Within r²SCAN+rVV10, WCl5 adsorbed on a full inhibitor layer of butanethiol (bound by BuSH → C4H9S* + ½ H2; 6.1 per nm²) on bare tungsten(110) (1.48 nm² of surface per supercell) (remark: not checked against measurements; the adsorbed precursor is ionized, so this holds only at about one per cell) is found to have an adsorption energy for molecular (undissociated) adsorption, negative if favorable of -1.18 eV.

(cyclopentadienyl)tris(dimethylamido)hafnium adsorbed on hydroxyl-covered (-111) face of monoclinic-phase HfO2 with 2.3 singly coordinated and 2.3 bridging OH species per nm² (1.31 nm² of surface per supercell) was studied in ωB97M-V//r²SCAN+rVV10 (remark: not checked against measurements), where its adsorption energy for molecular (undissociated) adsorption, negative if favorable equals -1.64 eV.

H2 adsorbed on a full inhibitor layer of hexafluoroacetylacetone (enol) (bound by Hhfac → C5HO2F6* + ½ H2; 2.8 per nm²) on bare TiN(100) (1.78 nm² cell) was studied in optB88-vdW//r²SCAN+rVV10 (remark: r2SCAN+rVV10 missed its lab check on layers' densities and losses), where its adsorption energy for molecular (undissociated) adsorption, negative if favorable equals -0.20 eV.